DFT results

amorphous In-Ga-Zn oxide (In:Ga:Zn = 4:2:3), Ga atom (neighbours O at 1.82, 1.86 and 1.93 Å; H at 1.56 Å; nearest metal Zn at 2.84 Å; 1.56 Å from the defect) at an O vacancy holding one H (charge -1; as H on metal; the missing O was bonded to 1 In, 1 Ga and 1 Zn; nearest metals Ga at 1.8 Å, Zn at 2.5 Å, In at 2.6 Å, Zn at 3.0 Å and In at 3.5 Å); DFT-r2SCAN (remark: such values missed their lab check; a learned potential made the glass; it may ionize in a larger cell; metals trap two of the electrons, and in HSE06 such forms are almost never as stable as charge +1; the sign means little, as η is near 1); ⁷¹Ga quadrupolar coupling constant C_Q: 27.3 MHz; quadrupolar asymmetry: 0.92
monoclinic HfO2 [P21/c], C on O's site next to Ta on Hf's site, charge +2, spin 1/2, on the O site with 3 Hf at a mean 2.08 Å, about C1 symmetry, nucleus: Hf with 7 O at 2.04 to 2.30 Å, 3.07 Å from the atom with the most spin; PBEsol on HSE06 geometries; Voronoi spin population of the atom: 0.008 electrons
zinc-blende AsGa [F-43m, #216], substitutional iridium impurity at the gallium site (Ir_Ga), charge 0, spin 1, about Cs symmetry, nucleus: As with 1 Ir at 2.40 Å and 3 Ga at 2.45 to 2.49 Å, 2.4 Å from the atom with the most spin, mean of 2 alike; PBEsol on HSE06 geometries (remark: the ground state is unsure; the isotropic part lacks core polarization; in a test radical the isotropic part was over 25% off the all-electron value); isotropic hyperfine coupling to arsenic-75: 48.7 MHz; ⁷⁵As dipolar hyperfine coupling A_dip (A∥ = A_iso + 2A_dip): 14.9 MHz
alpha-Ge, substitutional oxygen (O_Ge), at the measured lattice, charge -1, C2v symmetry, atom: the defect's O, with 2 Ge as neighbours; DFT-r2SCAN; angle between two O–Ge bonds at the central oxygen atom: 146 degrees
α-GaN, arsenic–calcium complex (As_N–Ca_Ga), charge 0, spin 1/2, about C3v symmetry, nucleus: Ga with 4 N at 1.94 to 1.95 Å, 4.52 Å from the atom with the most spin, mean of 6 alike; DFT-HSE06 (remark: the isotropic part lacks core polarization); ⁶⁹Ga isotropic hyperfine coupling: -5.74 MHz; Ga-69 dipolar hyperfine constant A_dip (A∥ = A_iso + 2A_dip): 1.11 MHz
isolated Pd adatom at a close-packed step edge of Cu(100); DFT-PBEsol (remark: the same calculation in r2SCAN+rVV10 missed its lab check on metal adatoms); step-foot adsorption energy, E_ads = E(slab+atom) − E(slab) − E(atom): -4.405 eV
Zr(CH3)F3* + H* → ZrF3* + CH4* on Al-terminated D0₂₃-ZrAl3(110); harmonic transition-state theory on RPBE//rev-vdW-DF2 (remark: the saddle is only one stage's, and another may be higher; DFT didn't follow the whole path); log10(kf/s⁻¹) at 200 °C, per site at unit coverages: 5.8; log10(kf/s⁻¹) at 300 °C, per site at unit coverages: 7.2; log10(kf/s⁻¹) at 400 °C, per site at unit coverages: 8.2; log10(k_rev/s⁻¹) at 300 °C, per site at unit coverages: 4.3
the reaction SiH3N(C(CH3)(NCH3))(CH3)* → SiH2N(C(CH3)(NCH3))(CH3)* + H* on Co/Si-terminated CoSi2(110); harmonic transition-state theory on rev-vdW-DF2 (remark: this method missed its lab check on barriers; it probably has a faster way to split); base-10 logarithm of the forward reaction rate constant in s⁻¹ at 200 °C: 11.2; base-10 logarithm of the forward reaction rate constant in s⁻¹ at 300 °C: 11.5; base-10 logarithm of the forward reaction rate constant in s⁻¹ at 400 °C: 11.6; log10(k_rev/s⁻¹) at 300 °C, per site at unit coverages: -0.4; log10 of the reactive sticking probability at 300 °C: -0.3
adsorbed Cl2 on clean In0.5Ga0.5As(110), adsorbed without dissociation, 0.69/nm²; ωB97M-V//r2SCAN+rVV10 (remark: the same calculation in r2SCAN+rVV10 missed its lab check; the alloy is an ordered stand-in; at best metastable, as a reacted form is lower in r2SCAN+rVV10); E_ads (negative for stable adsorption): 0.00 eV
tetragonal HfO4Si [I41/amd, #141], aluminum–hydrogen complex (Al_Si–H_i), charge -1, spin 1/2, about C1 symmetry, nucleus: Hf with 8 O at 2.11 to 2.27 Å, 4.17 Å from the atom with the most spin; DD-PBE0 on HSE06 geometries (remark: this charge is never the stable one); Voronoi spin population of the atom: 0.006 electrons
adsorbate-free Ir(111), band of the antisymmetric C-H stretch of CH3 bonded to Al and Ir (the lower in wavenumber of 2 such; one mode per cell) at the reacting site before the step Cl* + AlMe2* → AlMe2Cl (earlier: AlMe2Cl monomer dissociates at its bond to Cl), 1.0 nm² supercell; r2SCAN+rVV10; ⟨d⟩ of the stretching bonds: 1.101 angstrom; k∥ (Cartesian, interatomic, along the bond): 28.4 eV/Å²
amorphous In-Ga-Zn oxide (In:Ga:Zn = 3:2:1), O atom (bonded to 2 Ga and 1 Zn; 3.20 Å from the defect) at interstitial H (charge -1; as a hydroxyl; nearest metals Ga at 2.3 Å, Ga at 2.6 Å, Zn at 2.6 Å, Ga at 2.7 Å and In at 2.9 Å); DFT-r2SCAN (remark: such values missed their lab check; a learned potential made the glass; it may ionize in a larger cell; metals trap two of the electrons, and in HSE06 such forms are almost never as stable as charge +1); C_Q (e²qQ/h) of ¹⁷O: 4.96 MHz; quadrupolar asymmetry: 0.21
Si–O bond cleavage in Si(OSiH3)3-OSiH3 (a cluster model of SiO2) by H2F3⁻ in aqueous solution, 3 additional explicit H₂O, etchant at 1 mol L⁻¹, associative reaction path; PBE0-D3(BJ)/SMD//B3LYP-D4 (remark: this method missed its lab check); ΔG‡(25 °C, largest rise from reactants or any earlier minimum): 61.8 kJ mol⁻¹; base-10 logarithm of the per-bond Eyring rate in s⁻¹ at 25 °C and an etchant concentration of 1 mol L⁻¹: 2.0
ZrSiO4 [I41/amd], interstitial H, net spin 0 μB at charge +1 and 1 μB at charge 0; DFT-r2SCAN (remark: one charge is never the lowest (negative U); this method missed its lab check); (0/+) defect level above the top of the valence band: 5.03 eV; (0/+) defect level below the bottom of the conduction band: 0.21 eV
Sn 3-mer on monolayer hexagonal BN, minimum-energy configuration found, non-reacted with the surface; r2SCAN+rVV10 (remark: this method missed its lab check); Eb/n relative to isolated adatoms (positive = attractive): 1.49 eV; detachment energy of one atom to an isolated adatom: 2.62 eV; binding energy per atom relative to free atoms (positive = bound): 2.04 eV
Si-I, zinc–chromium complex (Zn_Si–Cr_i), lowest-energy configuration for each charge state; DFT-HSE06; ΔEf (q = 0) at a hydrostatic volume change ΔV/V0 = -1.5%: 90 meV; ΔEf (q = 0) at a hydrostatic volume change ΔV/V0 = +1.5%: -89 meV; formation energy relative to the unstrained crystal at -2% biaxial strain in the (001) plane, most stable orientation, defect charge 0: 56 meV; formation energy relative to the unstrained crystal at +2% biaxial strain in the (001) plane, most stable orientation, defect charge 0: -231 meV; change in defect formation energy at -1% strain under uniaxial stress along [110] for charge state 0, most favorable orientation: -14 meV; change in defect formation energy at +1% strain under uniaxial stress along [110] for charge state 0, most favorable orientation: -62 meV
amorphous indium-gallium oxide (1:1 In:Ga), O atom (bonded to 5 In; 3.56 Å from the defect) at an O vacancy (charge 0; the missing O was bonded to 3 In and 1 Ga; nearest metals Ga at 1.6 Å, In at 2.1 Å, In at 2.3 Å, In at 2.6 Å and In at 3.2 Å); DFT-r2SCAN (remark: not checked against measurements; a learned potential made the glass; with the core hole its sign may differ); O 1s binding energy shift without final-state effects, relative to the O average in the defect-free film: 0.16 eV; change in the atom's initial-state O 1s binding energy on introducing the defect: -0.04 eV
(Ca, Hf)-codoped w-Al0.75Sc0.25N with Ca on 4.17% and Hf on 4.17% of cation sites, zero pressure, one Al32Sc12Hf2Ca2N48 SQS; HSE06 on r2SCAN+rVV10 geometries (remark: this method missed its lab check); computed VBM–CBM gap (counting any defect levels): 4.25 eV
bixbyite In2O3, substitutional manganese impurity at the indium site (Mn_In), at the In site with 6 O neighbors (average distance 2.18 Å), spin moment 3 μB in the +1 charge state and 4 μB in the 0 charge state, with the 0 charge state in a metastable structure; DFT-HSE06 (remark: the host also self-traps holes; such barriers missed their lab check, and real ones can be far lower); classical barrier for hole capture at charge state 0 (configuration-coordinate diagram): 0.13 eV; Marcus hole-capture barrier, q = 0: 0.08 eV
bare Mo(110) substrate, ordered monolayer of the carboxylic acid C12H22O2 (R-COOH → RCOO* + ½ H2, R = undec-10-enyl), areal density 3.58 nm⁻², 1-molecule supercell; BEEF-vdW on rev-vdW-DF2 geometries (remark: this kind of calculation missed its lab check; such changes were mostly too negative; a carboxylate has bent over, and binds through its carbon too); work function shift ΔΦ on coating: -0.43 eV
amorphous Al2O3 on amorphous SiO2, O atom (bonded to 3 Al at 1.75 to 2.00 Å; 2.4 Å from the defect's centre; 3.0 Å into the amorphous Al2O3 from the interface) at an O vacancy with added 2 H (charge +4; 1.4 Å into the amorphous Al2O3 from the interface) in a stack; r2SCAN ΔSCF on HSE06 geometries (remark: atoms' shifts narrowly missed their lab check; one small model of the interface; includes a wider rearrangement of the stack; an unsure alignment; the passivant doesn't stay bonded at the defect); ΔBE(O 1s) vs. the interior mean of defect-free amorphous Al2O3: 1.77 eV
t-PbTiO3(001) (space group P4mm) between Ni-terminated NiAl(001) electrodes in short circuit, 16 cation planes thick, ending in TiO2 below and PbO above, CsCl-type NiAl strained to fit the film, abrupt single-domain model, at the bottom electrode; r2SCAN+rVV10 (remark: this method missed its lab check; carriers spilled into the film in r2SCAN+rVV10, so barriers and fields reflect a pinned band edge, not the interface; includes any change in the interface's bonding); change in electron barrier height on polarisation reversal (pointing away from the electrode minus towards it): 1.48 eV; effective screening length λ: 0.092 angstrom
AlAs [F-43m], recoiling As atom, bonded to 4 Al, 144-atom cell at 0 K, kicked along [-0.08 -1 -0.75], 33° from pointing at a bonded neighbour, on a line that passes 0.6 Å from the As atom 4.0 Å ahead, one trajectory after a recoil of 46.9 eV; DFT-r2SCAN (remark: not checked against measurements); trajectory's peak potential energy above that of the defect-free crystal: 33.66 eV
O vacancy with added NH near the interface of SiO2 on the polar faces of 4H-SiC, a-SiO2, 0.7 Å from interface 2 with the C-terminated (000-1) face of 4H-SiC; DFT-r2SCAN (remark: one site in one model; one charge is only metastable; its rebonding leaves an atom further out short of a bond; the same calculation in HSE06 missed its lab check); E(0/-1) − EV in terms of the 4H-SiC valence band edge: 3.71 eV; E(0/-2) − EV in terms of the 4H-SiC valence band edge: 3.16 eV